Relaxed structures from a DFT study of SiH4 adsorbed on Rh(211) precovered with 5.6 Cl per nm²

They can include metastable forms and reference structures, such as a clean host or a free molecule. Learned potentials proposed many of the starting structures, and made any amorphous part.

A slab (Cl6H4Rh72Si), relaxed in rev-vdW-DF2 with the first 36 atoms held:
83
Lattice="10.4379 0 0 -2.0876 10.227 0 0 0 27.5" pbc="T T F"
Rh 9.394 0.852 6
Rh 7.307 2.557 6
Rh 5.219 4.261 6
Rh 3.131 5.966 6
Rh 1.044 7.67 6
Rh -1.044 9.375 6
Rh 3.479 0 6.778
Rh 1.392 1.704 6.778
Rh -0.696 3.409 6.778
Rh 7.654 5.114 6.778
Rh 5.567 6.818 6.778
Rh 3.479 8.523 6.778
Rh 5.915 0.852 7.556
Rh 3.827 2.557 7.556
Rh 1.74 4.261 7.556
Rh -0.348 5.966 7.556
Rh 8.002 7.67 7.556
Rh 5.915 9.375 7.556
Rh 0 0 8.334
Rh 8.35 1.704 8.334
Rh 6.263 3.409 8.334
Rh 4.175 5.114 8.334
Rh 2.088 6.818 8.334
Rh 0 8.523 8.334
Rh 2.436 0.852 9.112
Rh 0.348 2.557 9.112
Rh 8.698 4.261 9.112
Rh 6.611 5.966 9.112
Rh 4.523 7.67 9.112
Rh 2.436 9.375 9.112
Rh 6.959 0 9.89
Rh 4.871 1.704 9.89
Rh 2.783 3.409 9.89
Rh 0.696 5.114 9.89
Rh -1.392 6.818 9.89
Rh 6.959 8.523 9.89
Rh 9.379 0.84 10.645
Rh 7.3 2.542 10.64
Rh 5.207 4.254 10.636
Rh -1.051 9.362 10.637
Rh 3.121 5.962 10.659
Rh 1.037 7.657 10.652
Rh 3.462 -0.001 11.433
Rh 1.378 1.691 11.391
Rh 9.731 3.398 11.444
Rh 7.638 5.091 11.401
Rh 3.474 8.517 11.394
Rh 5.562 6.8 11.474
Rh 5.918 0.851 12.209
Rh 3.812 2.563 12.199
Rh 1.736 4.262 12.186
Rh -0.344 5.97 12.211
Rh 8.013 7.662 12.185
Rh 5.919 9.364 12.248
Rh 8.345 1.701 12.985
Rh 6.256 3.4 12.966
Rh 4.176 5.09 13.009
Rh 2.089 6.828 13.033
Rh -0.03 8.525 12.99
Rh 8.335 10.225 12.957
Rh 2.421 0.834 13.714
Rh 0.303 2.518 13.723
Rh 8.719 4.228 13.695
Rh 2.401 9.409 13.717
Rh 6.58 5.911 13.752
Rh 4.502 7.682 13.756
Rh 4.804 1.748 14.457
Rh 2.843 3.46 14.464
Rh 0.674 5.079 14.463
Rh -1.279 6.824 14.48
Rh 6.935 0.053 14.636
Rh 7 8.606 14.577
H 5.873 7.189 14.855
Cl 2.512 7.671 15.338
Cl 1.159 1.383 15.662
Cl 7.784 5.061 15.732
Cl 6.493 2.056 15.989
H 4.257 9.633 16.045
Cl -1.676 8.367 16.198
Cl 2.013 4.609 16.351
Si 5.865 9.184 16.514
H 5.358 8.015 17.297
H 6.437 10.181 17.467

A slab (Cl6H4Rh72Si), relaxed in rev-vdW-DF2 with the first 36 atoms held:
83
Lattice="10.4379 0 0 -2.0876 10.227 0 0 0 27.5" pbc="T T F"
Rh 9.394 0.852 6
Rh 7.307 2.557 6
Rh 5.219 4.261 6
Rh 3.131 5.966 6
Rh 1.044 7.67 6
Rh -1.044 9.375 6
Rh 3.479 0 6.778
Rh 1.392 1.704 6.778
Rh -0.696 3.409 6.778
Rh 7.654 5.114 6.778
Rh 5.567 6.818 6.778
Rh 3.479 8.523 6.778
Rh 5.915 0.852 7.556
Rh 3.827 2.557 7.556
Rh 1.74 4.261 7.556
Rh -0.348 5.966 7.556
Rh 8.002 7.67 7.556
Rh 5.915 9.375 7.556
Rh 0 0 8.334
Rh 8.35 1.704 8.334
Rh 6.263 3.409 8.334
Rh 4.175 5.114 8.334
Rh 2.088 6.818 8.334
Rh 0 8.523 8.334
Rh 2.436 0.852 9.112
Rh 0.348 2.557 9.112
Rh 8.698 4.261 9.112
Rh 6.611 5.966 9.112
Rh 4.523 7.67 9.112
Rh 2.436 9.375 9.112
Rh 6.959 0 9.89
Rh 4.871 1.704 9.89
Rh 2.783 3.409 9.89
Rh 0.696 5.114 9.89
Rh -1.392 6.818 9.89
Rh 6.959 8.523 9.89
Rh 9.382 0.846 10.645
Rh 7.303 2.544 10.642
Rh 5.207 4.254 10.644
Rh 3.128 5.953 10.642
Rh 1.031 7.663 10.645
Rh -1.047 9.362 10.642
Rh 1.376 1.681 11.404
Rh 7.639 5.09 11.405
Rh 3.463 8.498 11.404
Rh 9.732 3.395 11.457
Rh 5.557 6.803 11.456
Rh 1.381 10.212 11.457
Rh 5.915 0.852 12.187
Rh 3.822 2.558 12.212
Rh 1.74 4.261 12.188
Rh -0.354 5.968 12.214
Rh 8.002 7.67 12.187
Rh 5.908 9.378 12.211
Rh 8.343 1.692 13.021
Rh 6.253 3.4 12.978
Rh 4.168 5.099 13.019
Rh 2.077 6.809 12.978
Rh -0.008 8.509 13.021
Rh 8.34 10.218 12.977
Rh 2.447 0.82 13.717
Rh 0.305 2.529 13.728
Rh 8.71 4.229 13.718
Rh 6.567 5.938 13.727
Rh 4.533 7.637 13.715
Rh 2.392 9.346 13.727
Rh 7.032 0.047 14.492
Rh 4.873 1.751 14.463
Rh 2.86 3.451 14.49
Rh 0.7 5.162 14.466
Rh -1.318 6.867 14.494
Rh 6.954 8.569 14.46
Cl 1.375 1.611 15.704
Cl 7.644 5.029 15.705
Cl 3.466 8.431 15.703
Cl 6.401 1.573 16.207
Cl 2.251 4.982 16.198
Cl 8.479 8.408 16.201
H 0.957 7.803 17.57
H -0.474 5.888 18.032
Si 0.348 6.97 18.646
H 1.429 6.362 19.473
H -0.519 7.825 19.504

A slab (Cl6H4Rh72Si), relaxed in rev-vdW-DF2 with the first 36 atoms held:
83
Lattice="10.4379 0 0 -2.0876 10.227 0 0 0 27.5" pbc="T T F"
Rh 9.394 0.852 6
Rh 7.307 2.557 6
Rh 5.219 4.261 6
Rh 3.131 5.966 6
Rh 1.044 7.67 6
Rh -1.044 9.375 6
Rh 3.479 0 6.778
Rh 1.392 1.704 6.778
Rh -0.696 3.409 6.778
Rh 7.654 5.114 6.778
Rh 5.567 6.818 6.778
Rh 3.479 8.523 6.778
Rh 5.915 0.852 7.556
Rh 3.827 2.557 7.556
Rh 1.74 4.261 7.556
Rh -0.348 5.966 7.556
Rh 8.002 7.67 7.556
Rh 5.915 9.375 7.556
Rh 0 0 8.334
Rh 8.35 1.704 8.334
Rh 6.263 3.409 8.334
Rh 4.175 5.114 8.334
Rh 2.088 6.818 8.334
Rh 0 8.523 8.334
Rh 2.436 0.852 9.112
Rh 0.348 2.557 9.112
Rh 8.698 4.261 9.112
Rh 6.611 5.966 9.112
Rh 4.523 7.67 9.112
Rh 2.436 9.375 9.112
Rh 6.959 0 9.89
Rh 4.871 1.704 9.89
Rh 2.783 3.409 9.89
Rh 0.696 5.114 9.89
Rh -1.392 6.818 9.89
Rh 6.959 8.523 9.89
Rh 9.389 0.846 10.644
Rh 7.295 2.546 10.641
Rh 5.207 4.25 10.648
Rh 3.126 5.959 10.646
Rh 1.035 7.655 10.649
Rh -1.052 9.361 10.642
Rh 1.39 1.677 11.425
Rh 9.715 3.403 11.428
Rh 7.641 5.105 11.399
Rh 1.386 10.211 11.398
Rh 5.554 6.796 11.452
Rh 3.46 8.505 11.454
Rh 5.924 0.854 12.198
Rh 3.828 2.558 12.21
Rh 1.745 4.268 12.188
Rh -0.345 5.964 12.216
Rh 8.003 7.679 12.198
Rh 5.924 9.385 12.205
Rh 8.348 1.699 13.003
Rh 6.244 3.393 12.989
Rh 4.173 5.111 13.017
Rh 2.086 6.815 13.02
Rh -0.011 8.499 12.992
Rh 8.346 10.225 13.002
Rh 2.394 0.851 13.699
Rh 0.324 2.529 13.68
Rh 8.703 4.221 13.706
Rh 6.577 5.922 13.711
Rh 4.52 7.665 13.727
Rh 2.4 9.335 13.712
Rh 2.778 3.407 14.447
Rh 7 0.014 14.496
Rh 4.875 1.8 14.488
Rh 0.696 5.099 14.456
Rh -1.301 6.836 14.491
Rh 6.97 8.567 14.496
Cl 3.43 0.076 15.703
Cl 7.69 5.081 15.708
Cl 4.983 8.217 16.021
Cl 6.569 1.682 16.125
Cl 8.695 8.477 16.127
Cl 1.732 4.211 16.378
H 1.851 7.403 16.516
Si 1.868 7.368 18.008
H 3.038 6.573 18.474
H 0.604 6.743 18.495
H 1.97 8.761 18.533
